Simulation summary

r2SCAN+rVV10 predicts that Sn2Se3 (space group Cc) has an electron mass (at 4° from c) of 0.28 m_e, an electron mass (at 4° from the normal to the bc plane) of 1.5 m_e and an electron mass (along b) of 2.6 m_e.

r²SCAN gives Y7Au3 (space group P63mc, no. 186) a states at the Fermi level of 0.88 per eV per atom.

r²SCAN predicts that Na3AgCl4 (space group I4/mmm) has a r2SCAN gap without the coupling of 2.75 eV.

r2SCAN+rVV10 gives KAgZnS2 (space group Cmme, no. 67) a mean electron mass of 0.40 electron masses.

r²SCAN predicts that LaMgNi (space group P-62m, no. 189) has a bulk modulus of 57 GPa.

r²SCAN gives Sr2Al2Ge3 (space group C2/m) an interband ε2 (3 eV) of 15 and an interband ε2 (5 eV) of 9.4.

HSE06 predicts that Li2PbMnBr6 (space group R3, no. 146) has a sizes of the largest moments within atomic spheres (Mn) of 4.56 μB.

r²SCAN gives Sr2Au3Ga5 (space group Ibam) a resistivity times mean free path along worst axis of 21.0 ×10⁻¹⁶ Ω m².

r²SCAN predicts that Hf4NSe5 (space group C2/m, no. 12) has a resistivity times mean free path along worst axis of 177 ×10⁻¹⁶ Ω m².

r²SCAN predicts that Sr2AlZrO6 (space group Fm-3m, no. 225) has a site moments (O) of 0.16 μB.

r²SCAN predicts that Cu4Au3Al2 (space group P-1, no. 2) has a nearest neighbours (Cu–Cu) of 2.55 Å, a nearest neighbours (Cu–Al) of 2.58 Å and a nearest neighbours (Au–Al) of 2.62 Å.

r2SCAN with spin–orbit coupling predicts that CsAu3Te2 (space group P-3m1, no. 164) has a valence spin splitting of 0.00 meV, a valence spin splitting coefficient α of 0.00 eV Å, a conduction spin splitting of 0.00 meV and a conduction spin splitting coefficient α of 0.00 eV Å.

r²SCAN predicts that MgRh2P (space group Pnma, no. 62) has an interband ε2 (3 eV) of 9.4 and an interband ε2 (5 eV) of 6.6.

r²SCAN predicts that Hf2Ni2Rh4B (space group I4/mmm, no. 139) has a wavelength (dip in reflectance) of 400 nm and a reflectance (dip in reflectance) of 51 %.

r2SCAN+rVV10 gives Rb3Y3SnS8 (space group R-3m, no. 166) a distance to the next valence band of 0.00 eV.

r²SCAN gives Sr2HoTaO6 (space group P21/c, no. 14) a nearest neighbours (Ta–O) of 1.99 Å, a nearest neighbours (Ho–O) of 2.23 Å and a nearest neighbours (Sr–O) of 2.51 Å.